Calculated properties

Crystal; Symmetry; Method; Result; experiment
La3CoIn; C2/m; r²SCAN; "La 5d partial density of states at the Fermi level per eV per La atom 0.73; La 4f partial density of states at the Fermi level per eV per La atom 0.086; Co 3d partial density of states at the Fermi level per eV per Co atom 0.34; In 5s partial density of states at the Fermi level per eV per In atom 0.039; In 5p partial density of states at the Fermi level per eV per In atom 0.48"; -
CaRh2Zn4; P42/mnm; r²SCAN; "average Bader volume per Ca atom 13.4 Å³; average Bader volume per Rh atom 22.4 Å³; average Bader volume per Zn atom 14.2 Å³"; -
nickel(II) telluride; R3m; r²SCAN; "Im ε_inter at ħω = 0.5 eV 66; Im ε_inter at ħω = 0.75 eV 35; Im ε_inter at ħω = 1 eV 28; Im ε_inter at ħω = 1.25 eV 31; Im ε_inter at ħω = 1.5 eV 25; Im ε_inter at ħω = 2 eV 18"; -
aluminum monotelluride; P-6m2; r2SCAN+rVV10; "3p-projected electron count per Al site in the occupied bands 1.9; 5s-projected electron count per Te site in the occupied bands 1.7; Te 5s-band center vs. VBM (occupied states) -11.56 eV; 5p-projected electron count per Te site in the occupied bands 4.3; Te 5p-band center vs. VBM (occupied states) -3.07 eV"; -
Rb(H2)(SeH); Pmc21; r2SCAN+rVV10; me* 1.20 mₑ; -
Ta2Ru3In; P4/mmm; r²SCAN; "5d-projected electron count per Ta site in the occupied bands 3.7; centroid of the occupied Ta 5d PDOS (EF = 0) -3.87 eV; 4d-projected electron count per Ru site in the occupied bands 7.4; centroid of the occupied Ru 4d PDOS (EF = 0) -3.39 eV; 5s-projected electron count per In site in the occupied bands 1.0; centroid of the occupied In 5s PDOS (EF = 0) -7.37 eV"; -
La5Ru2Sb; I4/mcm; r²SCAN; "R(450 nm) 51 %; R(550 nm) 54 %; R(633 nm) 53 %; R(650 nm) 54 %"; -
barium yttrium tantalate; C2/m; r²SCAN; "barium electric field gradient (Vzz) -1.83 ×10²¹ V/m²; asymmetry parameter of the electric field gradient at Ba 0.57; modulus of the barium nuclear quadrupole coupling e²Qq/h 10.4 MHz; position of the highest-frequency peak in the barium NQR spectrum 5.49 MHz; yttrium electric field gradient (Vzz) 0.46 ×10²¹ V/m²; asymmetry parameter of the electric field gradient at Y 0.98"; -
Ni7Zn6Ge2; Fd-3m; r²SCAN; "rigidity modulus 57.9 GPa; Young's modulus E 155 GPa; Poisson's ratio (μ) 0.34; D_calc 8.58 g/cc; bulk modulus 159 GPa; universal anisotropy index A^U 2.0"; density = 8.35 g/cm³ (filled Ni2Ti type, X-ray density, X-ray diffraction)
Ra2CrNbO6; Fm-3m; r2SCAN+U shifted to the HSE06 gap; "photon energy at which the direct absorption coefficient reaches 10 μm⁻¹ 4.53 eV; absorption coefficient at 589 nm from direct transitions 0.00 per μm; photovoltaic efficiency limit of a 0.5 μm film from direct optical transitions 0.0 %"; -
Hf2O(AsO4)2; C2/m; r²SCAN; "energy above the convex hull 0.0 meV per atom; E_coh per atom 5.88 eV/atom; D_calc 5.93 g/cc; formation energy with SOC -2.489 eV/atom"; -
BaNi6P2; P4/mmm; r²SCAN; "lightness in the CIE L*a*b* color space 79; CIE 1976 a* coordinate 1; b* (CIELAB color) 8; C*ab 8"; -
C10H8F3NO; P-1; r2SCAN+rVV10; "oxygen electric field gradient (Vzz) -15.5 ×10²¹ V/m²; asymmetry parameter of the electric field gradient at O 0.16; modulus of the oxygen nuclear quadrupole coupling e²Qq/h 9.58 MHz; position of the highest-frequency peak in the oxygen NQR spectrum 2.86 MHz; nitrogen electric field gradient (Vzz) -7.35 ×10²¹ V/m²; asymmetry parameter of the electric field gradient at N 0.05"; -
Cs3Nb2OCl10; I4/mmm; r2SCAN+rVV10; "average Bader volume per Cs atom 36.2 Å³; average Bader volume per Nb atom 11.0 Å³; average Bader volume per O atom 15.0 Å³; average Bader volume per Cl atom 31.8 Å³"; -
Na2PtSe2; Cmc21; r2SCAN shifted to the HSE06 gap; "RI at 589 nm (along a) 3.29; refractive index for 589 nm light polarised parallel to the b-axis 2.50; nc(589 nm) 2.75"; -
RbCoC4O4; C2/c; r²SCAN; B0 10 GPa; -